| Formula | Space group | Method | Result |
|---|---|---|---|
| Si2BAs | I-42d | r2SCAN | density 3.63 g/cm³; energy above competing phases 18 meV/atom |
| Na2LiRhH4 | I4/mmm, no. 139 | r2SCAN | energy of formation -0.35 eV/atom |
| Y5Ir2O12 | C2/m, no. 12 | r2SCAN+rVV10 | bulk modulus 168 GPa |
| MgPd16Si15 | Cm, no. 8 | r2SCAN | shear modulus 60 GPa; Young's modulus 160 GPa |